With r2SCAN meta-GGA, we obtain for IrRuO4 (Cmmm, #65) (under biaxial strain of -2.25% in the (100) plane, other dimensions fixed) an avg. NN distance r_NN of 1.924 Å, a shortest bond length from Ru to its first coordination sphere of 1.928 Å and a longest Ru bond length in the first coordination shell of 1.944 Å.
With DFT (PBE), we obtain for ZnCuS2 (P-4m2, #115) (under biaxial strain of +2% in the (110) plane, other dimensions fixed) an avg. NN distance r_NN of 2.328 Å, a shortest bond length from Cu to its first coordination sphere of 2.315 Å and a longest Cu bond length in the first coordination shell of 2.315 Å.
Calculations on BST 50/50 (P4/mmm, #123) (uniaxial ε_[110] = -2.4%, ε_⊥ = 0) with DFT (PBEsol) yield an avg. NN distance r_NN of 2.100 Å, a shortest bond length from O to its first coordination sphere of 1.928 Å and a longest O bond length in the first coordination shell of 2.006 Å.
Calculations on AgNa4F3Br2 (Immm, #71) (uniaxial ε_[010] = +2%, ε_⊥ = 0) with DFT (PBEsol) yield an avg. NN distance r_NN of 2.464 Å, a shortest bond length from Br to its first coordination sphere of 2.815 Å and a longest Br bond length in the first coordination shell of 3.018 Å.
Calculations on Ge3SiO8 (Cmmm) (on the lattice of Sn3SiO8) with DFT (PBEsol) yield an avg. NN distance r_NN of 1.952 Å and an average Ge-site bond length (6 nearest neighbors) of 2.023 Å.
With r2SCAN meta-GGA, we obtain for CdZnIn4O8 (F-43m) (+1.5% uniaxial strain along [001], other dimensions held) an avg. NN distance r_NN of 2.141 Å, a shortest bond length from Cd to its first coordination sphere of 2.187 Å and a longest Cd bond length in the first coordination shell of 2.187 Å.
With PBE+D3(BJ), we obtain for In6Ga6TeS2Se9 (P31m) (+3.6% biaxial strain in the (0001) plane, other dimensions held) an avg. NN distance r_NN of 2.589 Å, a shortest bond length from In to its first coordination sphere of 2.547 Å and a longest In bond length in the first coordination shell of 2.832 Å.
Calculations on Sr2TiNbO6 (P4/mmm) (on the lattice of Sr2ZrNbO6) with DFT (PBE) yield an avg. NN distance r_NN of 2.225 Å and an average Ti-site bond length (6 nearest neighbors) of 2.064 Å.
Calculations on BiMnTe3 (C2/m, #12) ([001]–[010] shear strain: +3%) with rev-vdW-DF2 yield an avg. NN distance r_NN of 2.757 Å, a shortest bond length from Bi to its first coordination sphere of 3.065 Å and a longest Bi bond length in the first coordination shell of 3.105 Å.
Calculations on Bi2Cu3Au3 (Amm2, #38) (using the Au3Cu3Sn2 cell parameters) with DFT-LDA yield an avg. NN distance r_NN of 2.603 Å and an average Bi-site bond length (12 nearest neighbors) of 2.906 Å.
Calculations on a 2D form of ordered W0.5Mo0.5O3 (in-plane ε_xx = ε_yy = -0.75%) with DFT (PBEsol) yield an avg. NN distance r_NN of 1.778 Å, a height difference Δz between the highest and lowest atoms of 6.385 Å, a shortest bond length from W to its first coordination sphere of 1.697 Å and a longest W bond length in the first coordination shell of 1.966 Å.
Calculations on a sheet of Bi5SbS9 (+2% biaxial strain in its plane) with DFT (PBE) yield an avg. NN distance r_NN of 2.756 Å, a height difference Δz between the highest and lowest atoms of 6.475 Å, a shortest bond length from Sb to its first coordination sphere of 2.582 Å and a longest Sb bond length in the first coordination shell of 2.582 Å.
With DFT (PBEsol), we obtain for Al8Mn4Lu (I4/mmm, #139) ([110]–[001] shear strain: +1.2%) an avg. NN distance r_NN of 2.543 Å, a shortest bond length from Lu to its first coordination sphere of 2.949 Å and a longest Lu bond length in the first coordination shell of 3.313 Å.
With DFT (PBEsol), we obtain for ordered ZrGe0.25Si1.75 (C2, #5) (using the Ti4GeSi7 cell parameters) an avg. NN distance r_NN of 2.516 Å and an average Zr-site bond length (10 nearest neighbors) of 2.677 Å.
Calculations on YSc (P-6m2) (+1.5% uniaxial strain along [0001], other dimensions held) with DFT (PBEsol) yield an avg. NN distance r_NN of 3.353 Å, a shortest bond length from Sc to its first coordination sphere of 3.353 Å and a longest Sc bond length in the first coordination shell of 3.446 Å.
With DFT (PBEsol), we obtain for Ni3Pd2Fe (P4mm, #99) (using the FeCo2Ni3 cell parameters) an avg. NN distance r_NN of 2.406 Å and an average Pd-site bond length (12 nearest neighbors) of 2.494 Å.
With DFT (PBEsol), we obtain for LuCu2In (Fm-3m) (on the lattice of LuAu2In) an avg. NN distance r_NN of 2.943 Å and an average Cu-site bond length (8 nearest neighbors) of 2.943 Å.
With DFT (PBEsol), we obtain for Hf2Zr2CN2 (R3m) (+1.5% biaxial strain in the (0001) plane, other dimensions held) an avg. NN distance r_NN of 2.268 Å, a shortest bond length from N to its first coordination sphere of 2.244 Å and a longest N bond length in the first coordination shell of 2.333 Å.
With DFT (PBEsol), we obtain for Sn2CaBaO6 (P4/mmm, #123) (using the BaCaTi2O6 cell parameters) an avg. NN distance r_NN of 2.102 Å and an average Sn-site bond length (6 nearest neighbors) of 1.953 Å.
With rev-vdW-DF2, we obtain for ScBSb2 (Pmma) (on the lattice of AlBSb2) an avg. NN distance r_NN of 2.256 Å and an average Sc-site bond length (3 nearest neighbors) of 2.629 Å.
With r2SCAN meta-GGA, we obtain for Ruddlesden–Popper TiLaKO4 (under biaxial strain of +1.6% in the (001) plane, other dimensions fixed) an avg. NN distance r_NN of 2.132 Å, a shortest bond length from La to its first coordination sphere of 2.340 Å and a longest La bond length in the first coordination shell of 2.801 Å.
With PBE+D3(BJ), we obtain for Zn2NCl (P3m1, #156) (under biaxial strain of +3% in the (0001) plane, other dimensions fixed) an avg. NN distance r_NN of 2.078 Å, a shortest bond length from Cl to its first coordination sphere of 2.470 Å and a longest Cl bond length in the first coordination shell of 2.470 Å.
Calculations on cubic aluminum trifluoride (under biaxial strain of -3% in the (001) plane, other dimensions fixed) with DFT (PBEsol) yield an avg. NN distance r_NN of 1.772 Å, a shortest bond length from F to its first coordination sphere of 1.759 Å and a longest F bond length in the first coordination shell of 1.813 Å.
Calculations on a 2D form of SnSiS2Se2 with DFT (PBE) yield an avg. NN distance r_NN of 2.453 Å, a height difference Δz between the highest and lowest atoms of 2.961 Å, a unit-cell edge length a of 3.587 Å, a unit-cell parameter b of 6.270 Å and an average Si-site bond length (6 nearest neighbors) of 2.452 Å.
With DFT (PBE), we obtain for Na5Cl3I2 (C2/m) (+1% biaxial strain in the (001) plane, other dimensions held) an avg. NN distance r_NN of 2.905 Å, a shortest bond length from Na to its first coordination sphere of 2.789 Å and a longest Na bond length in the first coordination shell of 3.289 Å.
With DFT (PBE), we obtain for Ca2Hg2AsSb (P4mm, #99) (using the Na2Ca2AsSb cell parameters) an avg. NN distance r_NN of 2.962 Å and a mean radius of the first coordination shell around the mercury site of 2.948 Å.
With DFT (PBEsol), we obtain for hexagonal iron monogermanide (P6/mmm, #191) ([0001]–[1-100] shear strain: +1.2%) an avg. NN distance r_NN of 2.433 Å, a shortest bond length from Fe to its first coordination sphere of 2.427 Å and a longest Fe bond length in the first coordination shell of 2.455 Å.
Calculations on ZnY (Pm-3m, #221) (using the LaZn cell parameters) with DFT (PBEsol) yield an avg. NN distance r_NN of 3.195 Å and an average Y-site bond length (8 nearest neighbors) of 3.195 Å.
With DFT (PBE), we obtain for rock-salt ZrN (Fm-3m) (remark: doubtful) an avg. NN distance r_NN of 2.298 Å and an average Zr-site bond length (6 nearest neighbors) of 2.298 Å.
Calculations on NiFeB2 (Amm2, #38) (under biaxial strain of -1.5% in the (001) plane, other dimensions fixed) with DFT (PBEsol) yield an avg. NN distance r_NN of 1.941 Å, a shortest bond length from Fe to its first coordination sphere of 2.085 Å and a longest Fe bond length in the first coordination shell of 2.097 Å.
With DFT (PBEsol), we obtain for HfTiO4 (P21/c) (+2% uniaxial strain along [100], other dimensions held) an avg. NN distance r_NN of 1.978 Å, a shortest bond length from O to its first coordination sphere of 1.953 Å and a longest O bond length in the first coordination shell of 2.107 Å.
Calculations on Zr2HfCN2 (Imm2, #44) ([001]–[100] shear strain: +1.8%) with DFT (PBE) yield an avg. NN distance r_NN of 2.278 Å, a shortest bond length from Hf to its first coordination sphere of 2.259 Å and a longest Hf bond length in the first coordination shell of 2.332 Å.